Formula & Space group & System & Method & Long-wave refractive index by independent particles on HSE06's bands & Long-wave birefringence by independent particles on HSE06's bands \\
\hline
NaPrTe2 (sodium praseodymium telluride) & R-3m & wavelength: 400 & HSE06 with independent particles, at long wavelengths & 2.60 & 0.148 \\